When InAlP2 (P-4m2) with Si on 6.25% of the In sites (6.8×10²⁰ cm⁻³) (ordered alloy, periodic array of neutral dopants, at the undoped r2SCAN lattice, no spin-orbit coupling) is calculated with LAK on r2SCAN geometries (remark: the same calculation in HSE06 missed its lab check), the optical effective mass along c (undoped host with as many electrons in rigid bands) is 0.363 m_e and the optical effective mass perpendicular to c (undoped host with as many electrons in rigid bands) is 0.534 m_e.